| formula | system | functional | remark | interatomic distance of the former N–H bond in the product [Å] | N-H Mayer BO (cleaved bond, product) | Cu–N internuclear separation for the product's new bond [Å] | BO_Mayer(Cu–N) of the new bond in the product | Cu–H internuclear separation for the product's new bond [Å] | BO_Mayer(Cu–H) of the new bond in the product |
|---|---|---|---|---|---|---|---|---|---|
| the gas-phase oxidative addition Cu(hfac) + NH3 → CuH(hfac)(NH2) | hfac: hexafluoroacetylacetonate | ωB97X-D3(BJ) | a species has a lower, rearranged form; a species is a high-lying triplet, not what would really form | 2.56 | 0.00 | 1.97 | 0.57 | 1.54 | 0.90 |